Calculated properties

Crystal & System & Functional & Remark & Core-level O 1s binding-energy shift (relative to O bonded to C in gaseous CCTBA) [eV] \\
\hline
ZrO$_2$(-111) (monoclinic, clean surface) & O atom (in C12H10Co2O6; bonded to C, and to Zr of the surface; O-C 1.24 Å, O-surface Zr 2.22 Å) of reacted dicobalt hexacarbonyl tert-butylacetylene (rearranged), coverage 0.75 × 10¹⁴ cm⁻² & PBEsol ΔSCF on r²SCAN+rVV10 geometries & not checked against measurements; other products may be lower & -2.54 \\